First-principles data

Task: estimate the optPBE-vdW result for a sheet of SnMoS4 (+1.6% biaxial strain in its plane).
Answer: calculated smallest direct gap 0.372 eV

Task: estimate the HSE06 hybrid DFT result for AuGeSb (F-43m) (+3% uniaxial strain along [110]).
Answer: calculated band gap 0.0 eV

Q: What does r2SCAN meta-GGA give for Ba₂CuNi₃P₈ (P4̄m2)?
A: The volume is 18 Å³/atom.

Task: estimate the DFT-LDA result for α-mercury sulfide ((112̄0) plane strained biaxially by +1.5%, remaining dimensions unchanged).
Answer: energy relative to the unstrained cell 3.966 meV/atom and mean in-plane stress, positive in tension 1.922 GPa

Task: estimate the DFT-LDA result for Y₂RePt₃Si₄ (P4̄m2) (biaxially strained by +4.5% in the (001) plane).
Answer: density of states within about 0.2 eV of the Fermi level 0.409 states/eV per atom

Q: What does SevenNet-0 (machine-learned potential) give for Sc3Au2Zn2Sn2 (Cm)?
A: The lowest optical phonon at the zone centre (negative if imaginary) is 19.04 cm⁻¹.

Q: What does rVV10 give for SiTe (C2) (-0.5% uniaxial strain along [100])?
A: The volume is 31 Å³/atom.

Task: estimate the SevenNet-0 (machine-learned potential) result for LaAuAl (P6̄m2).
Answer: formation energy -0.7 eV/atom

Task: estimate the BEEF-vdW result for Ta₃Zr₂CN₄ (P3m1).
Answer: calculated band gap 0.0 eV

Q: What does r2SCAN meta-GGA give for Ta₇Co (Im3̄m)?
A: The bulk modulus is 204 GPa.

Task: estimate the DFT (PBEsol) result for VPtAl (P6₃/mmc) (collinear AFM, moments changing sign from one (101̄0) plane to the next) (remark: doubtful).
Answer: largest spin moment on one atom 0.399 μB

Task: estimate the PET-MAD-S 1.6 (machine-learned potential) result for CsVN₂ (Fd3̄m).
Answer: shear modulus (Hill average) 49.59 GPa, Young's modulus (Hill average) 128.9 GPa, elastic constant C11 147.7 GPa, elastic constant C12 87.35 GPa, elastic constant C44 69.18 GPa and Poisson's ratio (Hill average) 0.300

Task: estimate the G0W0+BSE result for K₂MgCl₂I₂ (I4/mmm) (1 GPa).
Answer: reflectance at 589 nm 9.117 % and refractive index at 589 nm 1.865

Q: What does r2SCAN meta-GGA give for V₆Ru₇ (R3̄m) (-0.75% axial strain in the [0001] direction)?
A: The volume is 13 Å³/atom.

Q: What does rVV10 give for 6R-tantalum diselenide (1.5 GPa)?
A: The density of states within about 0.2 eV of the Fermi level is 0.646 states/eV per atom.

Q: What does HSE06+D3 give for monoclinic ferrocene (C₁₀H₁₀Fe) (1 GPa)?
A: The lattice constant a is 5.589 Å, the lattice constant b is 7.923 Å, the lattice constant c is 9.749 Å, the density is 1.734 g/cm³, the mean distance to the nearest neighbour is 1.123 Å and the shortest distance from Fe to its first shell of neighbours is 2.037 Å.